First-principles data

Calculations on RhLaBa₂ (P4/nmm, tetragonal) with PBEsol yield a calculated E_gap (HOMO-LUMO) of 0.000 eV.

With HSE06, we obtain for an Al atom occupying a Ga lattice site in GaInAsSb (Pmn2₁, orthorhombic) (substitution level 1/8) a calculated E_gap (HOMO-LUMO) of 0.158 eV.

Calculations on a Ge atom occupying a B lattice site (site 2 of 6) in AlB₆N₄P₃ (R3m, rhombohedral) (Ge doping level: 5.56%) with OFR2 yield a calculated E_gap (HOMO-LUMO) of 0.000 eV.

Calculations on a Sn atom occupying an In lattice site (site 2 of 5) in GaIn₅As₂Sb₄ (Cm, monoclinic) (substitution level 1/15) with HSE06 yield a calculated E_gap (HOMO-LUMO) of 0.000 eV.

With PBEsol, we obtain for a Sb atom occupying a Mg lattice site in alpha-Mg₂C₃ (substitution level 1/12) a calculated E_gap (HOMO-LUMO) of 0.000 eV.

Calculations on an Ir atom occupying a Ge lattice site in ZrGeO₄ (C2/c, monoclinic) (substitution level 1/4) with r2SCAN+rVV10 yield a calculated E_gap (HOMO-LUMO) of 0.533 eV.

Calculations on a Ge atom occupying an In lattice site (site 4 of 8) in In₄TeSe₂S (Pm, monoclinic) (substitution level 1/16) with DD-RSH-CAM yield a calculated E_gap (HOMO-LUMO) of 0.000 eV.

Calculations on V substituting for Ti in LiNbO3-type MgTiO3 (R3c) (1 in 8) with HSE06 yield a calculated E_gap (HOMO-LUMO) of 2.569 eV, a net spin magnetisation per cell of 1 μ_B and a largest atomic spin magnetic moment of 0.944 μ_B.

With PBE0, we obtain for a Gd atom occupying a Hf lattice site in cotunnite HfO₂ (Pnma, orthorhombic) (Gd doping level: 12.5%) a calculated E_gap (HOMO-LUMO) of 0.000 eV.

With DD-RSH-CAM, we obtain for a neutral Ba interstitial in Ba2VPO7 (Cm) (33-atom cell) a calculated E_gap (HOMO-LUMO) of 5.854 eV, a net spin magnetisation per cell of 2 μ_B and a largest atomic spin magnetic moment of 0.797 μ_B.

With HSE06, we obtain for a Pb atom occupying an Al lattice site (site 1 of 5) in Al₅PSb₄ (R3m, rhombohedral) (substitution level 1/20) a calculated E_gap (HOMO-LUMO) of 0.000 eV.

Calculations on a Sn atom occupying a P lattice site in InNa₃P₂O₈ (C2/m, monoclinic) (substitution level 1/8) with evGW0@r2SCAN yield a calculated E_gap (HOMO-LUMO) of 3.604 eV.